DFT results

crystal & symmetry & method & remark & ΔE$_f$ [eV/atom] \\
\hline
Sn$_2$Pb$_9$Si & P3m1 & r²SCAN & - & 0.21 \\
BaInSb & P3m1 & rSCAN & - & -0.83 \\
LuScTi$_2$O$_7$ & C2 & SevenNet-0+D3(BJ) (machine-learned potential) & - & -3.40 \\
SrGaAlTe$_4$ & P4/nbm & r2SCAN+D3(BJ) & - & -0.94 \\
Mg$_2$AsCl & P4/mmm & vdW-DF2 & - & -1.11 \\
MgLa$_2$TiO$_6$ & C2/m & WC & doubtful: it includes the strain energy of another functional's geometry & -3.35 \\
Ga$_4$NPAs$_2$ & Amm2 & PET-MAD-S 1.6 (machine-learned potential) & - & -0.29 \\
CaTi$_2$Ga$_4$ & I4/mmm & SCAN & doubtful: it includes the strain energy of another functional's geometry & -0.52 \\
ZrPt2S4Se2 & Cm & SCAN+rVV10 & - & -0.91 \\
MnNiPdO$_6$ & P312 & MS2 & doubtful: it includes the strain energy of another functional's geometry & -1.18 \\
SrMnIrP2 & I-4m2 & r²SCAN & - & -0.85 \\
WMo2VC4 & Pmm2 & LDA+SOC & doubtful: it includes the strain energy of another functional's geometry & -0.19 \\
Ca$_2$ZnGa$_3$Al$_4$ & P$\bar{4}$m2 & PET-OMAD-S (machine-learned potential) & - & -0.32 \\
YCuIn5 & P4/mmm & r2SCAN+SOC & - & -0.30 \\
Ag$_2$AlSn & P4/mmm & MACE-MPA-0 (machine-learned potential) & - & 0.07 \\
LaScSe3 & Pnma & HSE & doubtful: it includes the strain energy of another functional's geometry & -2.15 \\